Computed values

crystal, space group, case, functional, WF [eV]
YCo4Sn2Ge4, I-42m, "(001) surface, 4.2 Å film", PBEsol, 4.86